Computed values

PdAl, thin film exposing the (110) face, thickness ≈ 10 Å, In substituted for the outermost Al by DFT-PBEsol -> E_vac − E_F 4.47 eV
LaZrPd2Sb2(10-10) surface (P-3m1, #164), film thickness 7.9 Å by DFT-r2SCAN -> surface energy per unit area 1.16 J/m^2
Mg2ScPd2 (P-3m1), (11-20) surface, 9.0 Å film by rev-vdW-DF2 (remark: doubtful: it includes the strain energy of another functional's geometry) -> surface energy per unit area 1.19 J/m^2
chalcopyrite silver aluminum telluride, iron substitutional on aluminum, 1/8 substitution by DFT-r2SCAN -> energy of substitution 1.61 eV
MgHgZn4Te6 (Cm), Al substituting for Zn (site 1 of 4), 12.5% Al by DFT-HSE06 -> theoretical max. energy gap near E_F 1.421 eV, theoretical energy of the lowest unoccupied state relative to the highest occupied state 0.000 eV
MoMn2Al(110) surface (Fm-3m, #225), film thickness 4.1 Å by DFT-PBEsol (remark: doubtful) -> net magnetization 0.78 μ_B/atom
Ni3Au3Te8 (R-3m) by DFT-PBEsol -> mean density of states in a window of roughly ±0.4 eV centred on E_F 0.616 states/eV per atom
NbCoNiAl(110) surface (F-43m, #216), film thickness 4.2 Å by DFT-HSE06 -> largest local magnetic moment (spin contribution) 1.731 Bohr magnetons
CrRh4Ga3 (R-3m, #166) by DFT-r2SCAN -> a-axis lattice constant 4.262 angstrom, unit-cell parameter c 20.76 angstrom
Ba2Sn3O8 (C2/m), (110) surface, 17.1 Å film by optPBE-vdW -> CBM depth below vacuum 3.06 eV
SrZn, thin film exposing the (001) face, ~12 Å thick by DFT-PBEsol -> E_vac − E_F 2.80 eV
Sc3InS (R-3m, #166), zinc substitutional on indium, 1/7 substitution by DFT-HSE06 (remark: doubtful: it includes the strain energy of another functional's geometry) -> energy of substitution 0.97 eV
Co2TlSe2(101) surface (I4/mmm, #139), film thickness 3.6 Å by BEEF-vdW (remark: doubtful) -> net magnetization 0.25 μ_B/atom
ordered Cd0.2Zn0.8O(100) surface (I-4, #82), film thickness 11.0 Å by optPBE-vdW -> theoretical band gap 0.74 eV
Ni2BiS (Pmma, #51), ultrathin sheet, 1-layer by rev-vdW-DF2 -> E_vac − E_F 4.40 eV
Nb4AlSiC2(11-20) surface (P-6m2, #187), film thickness 4.7 Å by DFT-r2SCAN -> mean density of states in a window of roughly ±0.2 eV centred on E_F 0.415 states/eV per atom
antifluorite lithium oxide, selenium substitutional on lithium, 1/16 substitution by DFT-PBEsol -> energy of substitution 4.93 eV
In2Al6As6BiSb (Cm, #8) by PET-MAD-S 1.6+D3(BJ) (machine-learned potential) -> bulk modulus 61 GPa
Ca2VO3 (Immm, #71), neutral vanadium-on-calcium antisite defect, 36-atom supercell by PBEsol+U -> net μ_spin per cell 2.999 Bohr magnetons, largest local magnetic moment (spin contribution) 2.618 Bohr magnetons
Zr2BiAs (P63/mmc, #194) by DFT-PBEsol -> mean density of states in a window of roughly ±0.4 eV centred on E_F 0.333 states/eV per atom
MnFe2Ni(11-20) surface (R-3m, #166), film thickness 3.6 Å by DFT-r2SCAN -> net magnetization 2.72 μ_B/atom
ordered Sn0.25Ge0.3125Si0.4375 (P3m1, #156), neutral vacancy on the germanium sublattice (site 5 of 5), 48-atom supercell by DFT-r2SCAN (remark: doubtful: the moment doesn't fit the electron count, so bands are partly filled on this k-mesh) -> theoretical energy of the lowest unoccupied state relative to the highest occupied state 0.000 eV
Sr2NiO3Cl (P4/nmm, #129) by DFT-PBEsol -> mean atomic volume 14.9 Å³ per atom
LiSn3BiTe5 (R3m), (11-20) surface, 6.6 Å film by N12 -> CBM depth below vacuum 3.89 eV